First-principles data

## 3C-SiC, point defect Co(C), q = +1, Co displaced from the lattice site on relaxation, similar to a vacancy–interstitial complex
HSE06 hybrid DFT results
remark: from a small supercell, whose images affect the defect strongly
distance from Co to Si (the 3 nearest Si among the neighbors of Co and of its starting site): 2.08 Å
distance from Co to C (the 3 nearest C among the neighbors of Co and of its starting site): 2.15 Å
distance from Co to Si (the 4th nearest Si among the neighbors of Co and of its starting site): 3.22 Å